DFT results

[DFT (r2SCAN)] amorphous In-Zn oxide (In:Zn = 1:2), Zn atom (bonded to 4 O; 3.20 Å from the defect) at an O vacancy with one H 3.9 Å away (charge -1; as H on metal; the missing O was bonded to 1 In and 3 Zn; the metals nearest to the vacant site are In at 1.7 Å, Zn at 1.8 Å, In at 2.4 Å, In at 2.5 Å and Zn at 3.2 Å) (remark: such values missed their lab check; a learned potential made the glass; it may ionize in a larger cell; metals trap two of the electrons, and in HSE06 such forms are almost never as stable as charge +1; includes a lasting rearrangement of the glass): zinc-67 quadrupolar coupling C_Q = -20.6 MHz, η (EFG) = 0.66
[LAK on r2SCAN geometries] non-crystalline In-Zn oxide of metal composition In:Zn = 1:5, Zn atom (bonded to 4 O; 3.85 Å from the defect) at interstitial H (charge +1; as a hydroxyl; nearest metals Zn at 2.4 Å, Zn at 2.4 Å, Zn at 2.5 Å, In at 2.7 Å and Zn at 2.7 Å) (remark: such values missed their lab check; a learned potential made the glass): zinc-67 quadrupolar coupling C_Q = -9.6 MHz
[HSE06 on r2SCAN geometries] amorphous Ga-Zn oxide (Ga:Zn = 1:1), Zn atom (bonded to 4 O; 2.81 Å from the defect) at interstitial H (charge +1; as a hydroxyl; nearest metals Ga at 2.4 Å, Ga at 2.5 Å, Zn at 2.8 Å, Zn at 2.8 Å and Ga at 3.0 Å) (remark: such values missed their lab check; a learned potential made the glass): zinc-67 quadrupolar coupling C_Q = 18.2 MHz
[r2SCAN with semicore states] non-crystalline Ga-Zn oxide of metal composition Ga:Zn = 1:5, Zn atom (bonded to 4 O at 1.90 to 2.02 Å), defect-free, quenched sample 6 (remark: such values missed their lab check; a learned potential made the glass): zinc-67 quadrupolar coupling C_Q = 18.9 MHz
[r2SCAN with semicore states] amorphous In-Zn oxide (In:Zn = 1:3), Zn atom (bonded to 5 O at 2.02 to 2.14 Å), defect-free, quenched sample 5 (remark: such values missed their lab check; a learned potential made the glass; the sign means little, as η is near 1): zinc-67 quadrupolar coupling C_Q = -14.4 MHz
[LAK on r2SCAN geometries] non-crystalline Ga-Zn oxide of metal composition Ga:Zn = 1:2, Zn atom (bonded to 4 O; 1.94 Å from the defect) at an O vacancy (charge 0; the missing O was bonded to 1 Ga and 2 Zn; nearest metals Ga at 1.5 Å, Zn at 1.5 Å, Zn at 1.9 Å, Ga at 3.0 Å and Zn at 3.3 Å) (remark: such values missed their lab check; a learned potential made the glass; the sign means little, as η is near 1): zinc-67 quadrupolar coupling C_Q = -18.8 MHz